compound, symmetry, system, theory, remark, result
ZnTe (zinc telluride), -, substitutional rhodium impurity at the zinc site (Rh(Zn)), r²SCAN+rVV10 with HSE06 band edges, -, highest stable charge q 1 e
cubic Ni3Al (trinickel aluminide), Pm-3m, S at a vacancy trap on the Al sublattice, r²SCAN+rVV10 on rescaled r²SCAN geometries, "not checked against measurements; run without spin, though r2SCAN would give the crystal moments", log₁₀ cv for 50% S trapping at 100 °C (cv in vacancies per host atom) -45.7; log₁₀ cv for 50% S trapping at 400 °C (cv in vacancies per host atom) -26.5; log₁₀ cv for 50% S trapping at 800 °C (cv in vacancies per host atom) -17.6
"hydroxylated anatase TiO2(001), with 4.7 terminal OH per nm²", -, "recoil ejection of H from the surface, outward normal impulse on an outermost hydrogen atom bound to 1 surface oxygen atom, recoil energy 5.955 eV, one trajectory in a 1.28 nm² simulation cell at 0 K", r²SCAN molecular dynamics, -, magnetic moment from the spin density inside the H's atomic spheres at a simulation time of 1.71 fs 0.00 Bohr magnetons; magnetic moment from the spin density inside the H's atomic spheres at a simulation time of 4.1 fs 0.22 Bohr magnetons; magnetic moment from the spin density inside the H's atomic spheres at a simulation time of 8.46 fs 0.33 Bohr magnetons; magnetic moment from the spin density inside the H's atomic spheres at a simulation time of 15.19 fs 0.37 Bohr magnetons
zircon (ZrSiO4), -, "aluminum–nitrogen defect pair (Al(Si)–N(O)), charge +3, C1 symmetry, local vibrational mode: the only one, mainly a stretch of O-N", r²SCAN, "its lab check passed, but had no case like this", mode frequency (harmonic) 1810 cm-1; ν̃_harm (¹⁴N → ¹⁵N at the defect's N) 1777 cm-1; harmonic vibrational frequency with ¹⁸O substituted for ¹⁶O at an O site 1.16 Å from the defect N atom 1764 cm-1
cubic IrAl intermetallic, Pm-3m, "vacancy-mediated migration of cadmium, substitutional on the Ir site, paired with V_Ir", r²SCAN, -, net Bader charge of the Cd atom in the transition state -0.30 e; transition-state cadmium magnetic moment 0 Bohr magnetons; V_rel (saddle point) 10.0 Å^3; minimum Cd-Al distance at the transition state 2.66 Å; minimum Cd-Ir distance at the transition state 2.83 Å
gaseous BCl2(O2CH), -, name: dichloro(formato)borane, binary-encounter-Bethe (BEB) theory on G0W0 levels//ωB97X-D3(BJ), not checked against measurements, total electron impact ionisation cross-section at 12 eV 0.00797 Å²; total electron impact ionisation cross-section at 15 eV 1.03 Å²; total electron impact ionisation cross-section at 20 eV 3.63 Å²; total electron impact ionisation cross-section at 30 eV 7.77 Å²; total electron impact ionisation cross-section at 50 eV 11.6 Å²; total electron impact ionisation cross-section at 70 eV 12.6 Å²
amorphous GeS2, -, one NH3 molecule, r²SCAN+rVV10, "not checked against measurements; a learned potential made the glass; in some cells one of the path's saddles is unconfirmed, so the barrier may be too low, or a lower path may be missing, or the barrier is only a lower bound for its path, or the top is approximate, as no saddle converged", "median activation energy of permeability for 5 model cells (peak of the lowest-barrier path across the glass, gas-phase reference) -0.03 eV; gas permeation activation barrier with zero-point vibrational energy (free gas to the highest point on the easiest path through the amorphous matrix, median for 5 cells) 0.03 eV; median percolation barrier for diffusion through 5 glass cells, each measured from its deepest site 1.08 eV; migration energy Em including zero-point energy (highest point of the easiest path across the glass, relative to the most stable site, 5-cell median) 1.07 eV"
o-Hf0.5Zr0.5O2(100) on a-SiO2, -, Si atom (bonded to 3 O at 1.53 to 1.56 Å; 2.0 Å from the defect's centre; 5.8 Å into the amorphous SiO2 from the interface) at an O vacancy (charge +2; 5.8 Å into the amorphous SiO2 from the interface) in a stack, HSE06 ΔSCF, atoms' shifts narrowly missed their lab check; one small model of the interface; the alloy is an ordered stand-in; the frozen core made Si's shifts 12% too large in test molecules, Si 2p binding energy shift relative to the average inside the defect-free amorphous SiO2 2.89 eV
"AlH(CH3)2* → Al(CH3)2* + H* on Al3Sc(111) (Al/Sc-terminated) with 2.5 nm⁻² of preadsorbed N,N'-dimethylacetamidinate", -, "2.03 nm² cell, Me-amd: N,N'-dimethylacetamidinate", rev-vdW-DF2, this method missed its lab check on clean surfaces' barriers; the clean surface was searched harder than the layer; the clean surface's cell may differ in width, "transition-state energy relative to that on the clean surface, both referenced to the gas phase 0.05 eV"
amorphous InGaZnO_x (In/Ga/Zn molar ratio 2/3/1), -, "In atom (neighbours O at 2.10, 2.13, 2.13 and 2.16 Å; H at 1.89 Å; nearest metal In at 3.25 Å; 1.89 Å from the defect) at an O vacancy holding one H (charge -1; as H on metal; the missing O was bonded to 3 In; nearest metals In at 1.8 Å, In at 2.3 Å, In at 2.5 Å, Zn at 2.9 Å and Ga at 3.0 Å)", LAK on r²SCAN geometries, "such values missed their lab check, which had only other elements; a learned potential made the glass; metals trap two of the electrons, and in HSE06 such forms are almost never as stable as charge +1", quadrupole coupling constant C_Q of ¹¹⁵In 189 MHz; ηQ 0.47
H2 dissociation (H2* → 2 H*) on Ir(111) with 1.2 preadsorbed Cp ligands per nm², -, surface cell area 1.61 nm², r²SCAN+rVV10//rev-vdW-DF2, not checked against measurements, "reaction energy E_rxn, non-interacting separate adsorbates -1.07 eV"
rutile stannic oxide, P4_2/mnm, "zinc–hydrogen defect pair (Zn(Sn)–H(i)), charge 0, spin 1/2, about C1 symmetry, nucleus: Sn with 6 O at 2.01 to 2.15 Å, 2.15 Å from the atom with the most spin", HSE, -, spin-up minus spin-down electron count in the atom's Voronoi cell -0.006 electrons; local s-channel spin population (PAW-sphere projection) -0.004 electrons; p-orbital spin population in the atom's PAW sphere -0.007 electrons; atomic d spin population ρd (PAW sphere) -0.002 electrons; f-projected spin magnetization within the atom's PAW sphere 0.001 electrons
single Re adatom on suspended single-layer 1H-MoS2 in which one vertical S pair is replaced by O, -, transition-state structure for through-plane migration across the sheet, r²SCAN+rVV10, -, atom-to-midplane distance of the sheet 0.12 Å; net atomic charge of Re from Bader analysis 1.01 e; μ_Re (Hirshfeld) 0.19 Bohr magnetons; total magnetization 1 Bohr magnetons; shortest Re-O distance 1.99 Å; shortest Re-Mo distance 2.18 Å
CaF2, Fm-3m, Au on Ca's site, HSE, -, nearest-neighbor Au-F distance (charge state 0) 2.18 Å; gold displacement from the lattice site in the 0 charge state 0.00 Å; nearest-neighbor Au-F distance (charge state -3) 2.82 Å; gold displacement from the lattice site in the -3 charge state 1.18 Å
the reaction AlH2(Me-amd)* → AlH(Me-amd)* + H* on Al/Cu-terminated θ-CuAl2(101), -, "Me-amd: N,N'-dimethylacetamidinate", harmonic transition-state theory on RPBE//rev-vdW-DF2, "no saddle, as the path falls straight to the products", "decadic logarithm of the forward rate coefficient in s⁻¹ at 200 °C 13.0; decadic logarithm of the forward rate coefficient in s⁻¹ at 300 °C 13.1; decadic logarithm of the forward rate coefficient in s⁻¹ at 400 °C 13.1; log10 of the reverse rate coefficient in s⁻¹ per surface site at 300 °C, for unit coverages of the reacting species 8.5; log10 γ at 300 °C, γ = reaction probability per gas-surface collision -5.2"
reaction AlI* → Al* + I* on Al-terminated Al3Ta(110) precovered with 17.2 Al per nm², -, surface cell area 1.4 nm², harmonic transition-state theory on r²SCAN+rVV10//rev-vdW-DF2, the same calculation in rev-vdW-DF2 missed its lab check on clean surfaces' barriers; the surface itself rearranges, "decadic logarithm of the forward rate coefficient in s⁻¹ at 200 °C 4.4; decadic logarithm of the forward rate coefficient in s⁻¹ at 300 °C 5.8; decadic logarithm of the forward rate coefficient in s⁻¹ at 400 °C 6.8; log10 of the reverse rate coefficient in s⁻¹ per surface site at 300 °C, for unit coverages of the reacting species 7.6; log10 γ at 300 °C, γ = reaction probability per gas-surface collision 0.0"